Q: What does SOGGA give for GaTa4GeC2 in P-6m2 (remark: doubtful: it includes the strain energy of another functional's geometry)?
A: The enthalpy of formation is -0.58 eV atom⁻¹.

Q: What does PBEsol give for Sr3BaN2FBr in P2/m?
A: The enthalpy of formation is -1.65 eV atom⁻¹.

Task: estimate the PBEsol result for Sn2Pb2HgSe5 in Cm.
Answer: enthalpy of formation -0.40 eV atom⁻¹

Task: estimate the vdW-DF3-opt1 result for Sn2AlIn2Mg in Ibam (remark: doubtful: it includes the strain energy of another functional's geometry).
Answer: enthalpy of formation -0.01 eV atom⁻¹

Q: What does r2SCAN+D3(BJ) give for Ga3InTe2Se2 in Cm?
A: The enthalpy of formation is -0.49 eV atom⁻¹.

Task: estimate the r2SCAN+SOC result for Y3Rh2AuIn3 in P-62m (remark: doubtful: it includes the strain energy of another functional's geometry).
Answer: enthalpy of formation -0.84 eV atom⁻¹

Q: What does r2SCAN-L give for Fe6GaAl in P4/mmm?
A: The enthalpy of formation is -0.18 eV atom⁻¹.

Task: estimate the LAK result for BiCa2Na3O6 in Fddd (remark: doubtful: it includes the strain energy of another functional's geometry).
Answer: enthalpy of formation -2.17 eV atom⁻¹

Q: What does SCAN+rVV10 give for potassium chromium disulfide in P-3m1 (remark: doubtful: it includes the strain energy of another functional's geometry)?
A: The enthalpy of formation is -1.30 eV atom⁻¹.

Q: What does SevenNet-0 (machine-learned potential) give for Al3Y9S2O in P-3m1?
A: The enthalpy of formation is -1.04 eV atom⁻¹.

Task: estimate the SevenNet-l3i5 (machine-learned potential) result for GaZr3C in Cmcm.
Answer: enthalpy of formation -0.71 eV atom⁻¹

Q: What does MS-PBEl give for CoMo2B2 in Immm (remark: doubtful: it includes the strain energy of another functional's geometry)?
A: The enthalpy of formation is -0.47 eV atom⁻¹.

Task: estimate the r2SCAN result for LaCN2F in Cmcm.
Answer: enthalpy of formation -1.92 eV atom⁻¹

Q: What does r2SCAN+D4 give for Ga6PSb5 in C2 (remark: doubtful: it includes the strain energy of another functional's geometry)?
A: The enthalpy of formation is -0.24 eV atom⁻¹.

Q: What does SevenNet-0 (machine-learned potential) give for WVAs8 in C2?
A: The enthalpy of formation is -0.07 eV atom⁻¹.

Task: estimate the PBEsol result for Zn4Ag4Ba in I4/m.
Answer: enthalpy of formation -0.10 eV atom⁻¹

Task: estimate the optB88-vdW result for a 2D form of La2SeSTe4 in Amm2 (number of layers: 1) (remark: doubtful: it includes the strain energy of another functional's geometry).
Answer: enthalpy of formation -1.27 eV atom⁻¹

Q: What does PBEsol give for La3Sb in Pm-3m?
A: The enthalpy of formation is -0.67 eV atom⁻¹.

Task: estimate the HSE06 result for Ga4Ti2Ca in I4/mmm.
Answer: enthalpy of formation -0.46 eV atom⁻¹

Q: What does r2SCAN give for GaCo3Y4 in Pmm2 (remark: doubtful)?
A: The enthalpy of formation is -0.25 eV atom⁻¹.

Q: What does LDA give for Y8Ag2Ga in C2/m (remark: doubtful: it includes the strain energy of another functional's geometry)?
A: The enthalpy of formation is -0.21 eV atom⁻¹.

Q: What does HSE06 give for Zn2AgSc in F-43m (remark: doubtful: it includes the strain energy of another functional's geometry)?
A: The enthalpy of formation is -0.26 eV atom⁻¹.

Q: What does r2SCAN+D3(BJ) give for Zr4I8Br3Cl in Cm?
A: The enthalpy of formation is -1.55 eV atom⁻¹.

Q: What does HSE06 give for HgAg2Yb3Ge3 in Amm2?
A: The enthalpy of formation is -0.45 eV atom⁻¹.